Calculated properties

## zinc-blende InP (F-43m), Mg on In's site next to Si on In's site, charge 0, Cs symmetry
r²SCAN results
remark: further local modes may be missing
mean bond length d_Si–P from the defect Si to its 4 nearest P atoms (64-atom host supercell, 1×1×1 k-mesh): 2.311 Å
mean bond length d_Mg–P from the defect Mg to its 4 nearest P atoms (64-atom host supercell, 1×1×1 k-mesh): 2.541 Å
total spin magnetic moment: 0 Bohr magnetons